Computed values

crystal; system; method; remark; O K-edge NEXAFS onset shift referenced to the same atom without the defect [eV]; O K-edge XANES centroid shift (same atom, with defect minus without) [eV]
amorphous InGaZnO4 of low density (4.75 g/cm³); "O atom (of a hydroxyl; neighbours Ga at 1.92 Å (which has 4 O), In at 2.15 Å (5 O); H at 0.973 Å; 0.97 Å from the defect) at interstitial H (charge +1; as a hydroxyl; nearest metals Ga at 2.6 Å, In at 2.8 Å, Ga at 2.9 Å, Zn at 3.0 Å and Zn at 3.4 Å)"; r²SCAN with half a core hole; "such values missed their lab check; a learned potential made the glass"; 2.57; 1.28
amorphous In-Ga oxide (In:Ga = 1:1); "O atom (neighbours Ga at 1.95 Å (which has 3 O), In at 2.23 Å (6 O), In at 2.23 Å (6 O), In at 2.37 Å (6 O); 2.6 Å from the defect) at an O vacancy (charge 0; the missing O was bonded to 1 In and 2 Ga; nearest metals Ga at 1.7 Å, Ga at 1.7 Å, In at 2.5 Å, In at 2.9 Å and Ga at 3.2 Å)"; LAK with a full core hole on r²SCAN geometries; "such values missed their lab check; a learned potential made the glass"; 0.01; -0.37
amorphous mixed oxide of indium, gallium and zinc in the atomic proportions 10:1:1; "O atom (of a hydroxyl; neighbours In at 2.12 Å (which has 6 O), In at 2.27 Å (5 O), In at 2.31 Å (6 O); H at 1.002 Å; 1.0 Å from the defect) at interstitial H (charge +1; as a hydroxyl; nearest metals In at 2.7 Å, In at 2.7 Å, In at 2.8 Å, In at 2.8 Å and In at 2.9 Å)"; r²SCAN with a full core hole; "such values missed their lab check; a learned potential made the glass"; 2.12; 1.22
a-InZnO (In:Zn = 1:1); "O atom (neighbours Zn at 2.05 Å (which has 4 O), In at 2.13 Å (5 O), In at 2.13 Å (5 O), In at 2.14 Å (6 O); 2.67 Å from the defect) at an O vacancy (charge 0; the missing O was bonded to 3 In and 1 Zn; nearest metals Zn at 1.9 Å, In at 2.1 Å, In at 2.2 Å, In at 2.7 Å and Zn at 3.3 Å)"; r²SCAN with half a core hole; "such values missed their lab check; a learned potential made the glass; the structure isn't a minimum in HSE06; it may ionize in a larger cell"; -1.02; -0.27
amorphous In-Zn oxide (In:Zn = 1:3); "O atom (of a hydroxyl; neighbours Zn at 1.98 Å (which has 4 O), In at 2.28 Å (5 O); H at 0.987 Å; 0.99 Å from the defect) at interstitial H (charge +1; as a hydroxyl; nearest metals Zn at 2.3 Å, In at 2.7 Å, Zn at 2.7 Å, Zn at 2.8 Å and In at 2.8 Å)"; r²SCAN with half a core hole; "such values missed their lab check; a learned potential made the glass"; 1.74; 1.22
amorphous mixed oxide of indium, gallium and zinc in the atomic proportions 1:3:6; "O atom (of a hydroxyl; neighbours Zn at 2.04 Å (which has 5 O), Zn at 2.09 Å (4 O), In at 2.15 Å (6 O); H at 1.028 Å; 1.03 Å from the defect) at interstitial H (charge +1; as a hydroxyl; nearest metals Zn at 2.5 Å, Zn at 2.7 Å, In at 2.7 Å, Zn at 2.7 Å and Ga at 2.8 Å)"; LAK with a full core hole on r²SCAN geometries; "such values missed their lab check; a learned potential made the glass; includes a lasting rearrangement of the glass"; 1.20; 1.09
amorphous form of In2O3; "O atom (of a hydroxyl; neighbours In at 2.18 Å (which has 5 O), In at 2.20 Å (6 O), In at 2.25 Å (5 O); H at 0.972 Å; 0.97 Å from the defect) at interstitial H (charge +1; as a hydroxyl; nearest metals In at 2.6 Å, In at 2.6 Å, In at 2.7 Å, In at 3.1 Å and In at 3.3 Å)"; LAK with a full core hole on r²SCAN geometries; "such values missed their lab check; a learned potential made the glass"; 2.30; 1.04